First-principles data

Within ωB97M-V/C-PCM//B3LYP-D4, aqueous hydrolysis of the silicon–nitrogen bond by H2O in silicon nitride modeled as the Si(NHSiH3)(OH)2-NHSiH3 cluster (associative reaction in pure water with 3 more waters included explicitly) (remark: this method missed its lab check; in ωB97M-V/SMD it lies below a neighboring minimum, so is no barrier from that side) is found to have a ΔG(TS3, Si–N cleavage) vs. separated reactants at 25 °C of 30.3 kJ mol⁻¹. An N atom (in C11H24N3Zr; bonded to 2 C and Zr; N-C 1.44 to 1.45 Å, N-Zr 2.04 Å) of reacted ZrCp(NMe2)3 (turned into C11H24N3Zr (with H from the slab, on O)) on amorphous SiO2 surface with OH at an areal density of 4.1 nm⁻² (surface coverage 0.69 nm⁻²) was studied in r2SCAN on r2SCAN+rVV10 geometries (remark: one small patch, and a learned potential made the glass; the surface is metastable, as it has a lower form; other products may be lower), where its N Bader charge (ground state) equals -1.27 e, its N Bader charge (core-hole state, incl. hole charge) equals -1.20 e and its screening electrons gained by the adsorbate with the core hole (Bader count, which overstates charge transfer) equals 0.08. Within PBEsol on r2SCAN+rVV10 geometries, Zr_Ti substitutional defect at the 180° DW on (100) in tetragonal BaTiO3 (strained to match SrTiO3 in a and b, defect carrying charge 0 at (0.5, 0.5, 0.5) in units of the non-polar parent's lattice vectors, sheet density of one defect per 65 Å² of wall, wall translated with a flat profile) (remark: not checked against measurements) is found to have a domain-wall step barrier through the defect, easier direction of 0.182 eV, a barrier to the wall stepping through the defect in the less favourable direction of 0.183 eV, an overall activation energy for the domain wall to cross the defect, easier direction of 0.334 eV, an overall DW propagation barrier across the defect site (harder direction) of 0.334 eV and an intrinsic domain-wall motion barrier (no defect) for the same wall area of 0.307 eV. B2 IrAl (space group Pm-3m) was studied in r2SCAN (remark: not checked against measurements), where its Drude plasma frequency squared, (ħω_p,D)² equals 19.0 eV². the ferroelectric orthorhombic phase of ZrO2 with 12.5% Ce on cation sites, the dopants filling neighbouring cation layers perpendicular to [010] one after another (fully relaxed Zr28Ce4O64 supercell) was studied in r2SCAN+rVV10, where its mean Born charge of cerium equals 5.53 e, its mean Born charge of zirconium equals 5.44 e and its mean Born charge of oxygen equals -2.73 e. Interstitial Pt in InGaZnO4 (IGZO) (space group P2/m) (cation-ordered cell, lowest-energy image of the migration path) was studied in PBEsol (remark: a rival form or path lies close; not checked against measurements), where its lowest eigenvalue of the elastic dipole tensor in charge state +2, with the Fermi level at the VBM (positive for lattice expansion) equals 18.7 eV, its P_2 (principal elastic dipole components ordered P_1 ≤ P_2 ≤ P_3, positive = expansive), q = +2, E_F = E_VBM equals 23.6 eV and its most positive principal value of the elastic dipole tensor for charge state +2, Fermi level pinned at the VBM (positive for an expansive defect) equals 32.6 eV. One NH3 molecule in a-SiCN:H with 39 at.% H (modeled as Si36N22C28H54) (lowest-energy interstitial site of one cell, centre 2.35 Å from the nearest pristine host atom, shortest contact with the host N···H 2.24 Å) was studied in r2SCAN+rVV10 (remark: not checked against measurements; the glass is a bond-switching model), where its insertion energy (from the gas phase, negative when bound) equals -0.45 eV and its zero-point energy correction to the solution energy equals 0.04 eV. Within r2SCAN+rVV10, tetragonal (P42/nmc) Hf0.5Zr0.5O2 with Ge on 3.12% of the cation sites and uncompensated vacancies on 3.12% of the O sites (stress-free, one quasi-random Zr16Hf15GeO62 cell) (remark: this method missed its lab check) is found to have an energy relative to the polar orthorhombic Pca2_1 phase of 25.3 meV per formula unit. Sn incorporated on the Ga sublattice in beta-gallium(III) oxide (space group C2/m) (charge +1, on the Ga site with 6 O at 1.94 to 2.07 Å, atom: Ga with 6 O at 1.92 to 2.13 Å, 3.1 Å from the defect) was studied in HSE06 ΔSCF on r2SCAN geometries (remark: such values missed their lab check, which had only other elements), where its Ga 2p BE shift referenced to the same crystallographic site in the pristine host equals 0.46 eV and its ΔE_B(Ga 2p) relative to the perfect-crystal Ga site average equals 0.42 eV. Within r2SCAN, an In atom (bonded to 5 O; 3.97 Å from the defect) at an O vacancy (charge +2; the missing O was bonded to 1 Ga and 2 Zn; nearest metals Zn at 2.4 Å, Ga at 2.5 Å, Zn at 2.7 Å, Zn at 3.0 Å and Zn at 3.4 Å) in amorphous multicomponent oxide with In, Ga and Zn cations in a mole ratio of 5:1:3 (remark: not checked against measurements; a learned potential made the glass; includes a lasting rearrangement of the glass; without the cell's charged background, about 0.2 eV higher per unit of positive charge; with the core hole its sign may differ) is found to have an In 1s XPS binding energy shift (initial-state approximation) referenced to the mean of all In sites in the defect-free film of -0.03 eV and an initial-state indium 1s core-electron binding energy minus that of the same atom without the defect of -0.12 eV. The reaction Hf(NMe2)4 → C8H23HfN4* + H* (by C-H scission; Hf(NMe2)4 = tetrakis(dimethylamido)hafnium) at a full inhibitor layer of pyrrole (bound by pyrrole → C4H4N* + ½ H2; 4.7 per nm²), less one molecule per cell, on bare W(110) slab (1.48 nm² slab cell, gas phase at 10 Pa) was studied in transition-state theory on r2SCAN+rVV10 (remark: not checked against measurements; with estimated vibrations), where its log10 of the frequency factor for reaction of the adsorbed molecule in s⁻¹ at 250 °C equals 8.5 and its decadic logarithm of the rate coefficient in s⁻¹ for reaction out of the adsorbed state at 250 °C equals 2.7. Within rev-vdW-DF2, the CHCHCHC(CH)CHC + O → CCHCHC(CH)CHC + OH reaction with all species adsorbed on Rh(111) (remark: not checked against measurements) is found to have an energy change of the surface reaction, each species adsorbed on its own of 0.15 eV. Within r2SCAN, Cr incorporated on the Al sublattice in corundum (aluminum oxide) (overall spin moment 1 μB when the defect charge is +2, 2 μB when it is +1) is found to have a total mass-weighted distortion ΔQ (+2/+1) of 1.08 amu^½ Å and a max. atomic displacement, +2/+1 of 0.13 Å. cleavage of the ZrCl(OH)–OH bond in gas-phase ZrCl(OH)2 was studied in PBE0-D3(BJ)//ωB97X-D3(BJ) (remark: not checked against measurements; a ground state's spin is unsure), where its bond dissociation energy at 0 K equals 5.54 eV. the gas-phase dissociative electron attachment e⁻ + ScCl3(SMe2) → ScCl3⁻ + Me2S was studied in r2SCAN-D4//ωB97X-D3(BJ) (remark: not checked against measurements), where its minimum energy thermochemically required for the reaction at 0 K equals -0.47 eV. Within HSE06 on r2SCAN+rVV10 geometries, rutile TiO2 with 4 Ta for Ti and 1 Ti vacancy in 12 formula units (lowest arrangement found, stress-free, space group Pm) (remark: not checked against measurements; the rutile cell can't hold a distortion that may lower it) is found to have a calculated E_g of 3.47 eV. the gas-phase dissociation SiF(NHMe) → Si(NHMe) + F was studied in CCSD(T)//ωB97X-D3(BJ) (remark: not checked against measurements), where its bond dissociation energy at 0 K equals 6.31 eV. Within r2SCAN+rVV10, the etch step (*Ge)3GeH + HBr(g) → (*Ge)3GeBr + H2(g) (HBr replacing H) on slab of Ge(111) whose top-layer atoms are each capped with one H (periodic slab with a lateral area of 1.25 nm²) is found to have a new Ge-Br bond length in the product of 2.36 Å. P on Al's site in wurtzite AlN (space group P63mc) (charge -3, spin 1/2, about C1 symmetry, nucleus: N with 4 Al at 1.85 to 1.94 Å, 3.07 Å from the atom with the most spin) was studied in r2SCAN on HSE06 geometries (remark: this charge is never the stable one), where its quadrupolar coupling constant C_Q for nitrogen-14 equals -0.28 MHz and its local spin population from Voronoi analysis equals 0.043 electrons. the decomposition of surface-bound CH3N(CH3)CH2CHN(CH3)CH3 to surface-bound CH3N(CH3)CH2CN(CH3)CH3 and hydrogen adatom on Ni(111) was studied in r2SCAN+rVV10//rev-vdW-DF2 (remark: not checked against measurements), where its energy change of the surface reaction, each species adsorbed on its own equals -0.26 eV. a free-standing (110) film of 3 cation layers cut from cubic (fluorite, Fm-3m) CeO2 (bare) was studied in one-shot HSE06 on r2SCAN+rVV10 orbitals and geometries (remark: not checked against measurements; one-shot gaps come out too wide in this compound; the k-mesh can miss a band edge), where its depth of the bulk conduction band minimum below the mean vacuum level of the two faces equals 1.39 eV. Within optB88-vdW//rev-vdW-DF2, the decomposition of surface-bound HCOOH to surface-bound CHOH and oxygen adatom on Ru(10-15) (remark: not checked against measurements) is found to have an energy change of the surface reaction, each species adsorbed on its own of -0.59 eV. the aqueous cleavage of the Si-O bond of SiF2-O in the ring SiF2O(SiH2O) (a cluster model of strained SiO2) by F⁻ (3 further explicit waters, etchant at 1 mol/L, associative path) was studied in PBE0-D3(BJ)/SMD//B3LYP-D4 (remark: this method missed its lab check; no saddle was found, so a constrained structure stands in for it; in ωB97M-V/SMD it lies below a neighboring minimum, so is no barrier from that side), where its activation free energy from the separated reactants to the first transition state (Si–F bond formation) at 25 °C equals 35.8 kJ mol⁻¹. Within ωB97M-V//ωB97X-D3(BJ), the gas-phase dissociation ZnEt(SiMe3)⁻ → Zn(SiMe3) + C2H5⁻ (remark: not checked against measurements; the ion is at best metastable) is found to have a D(0 K) of 2.71 eV.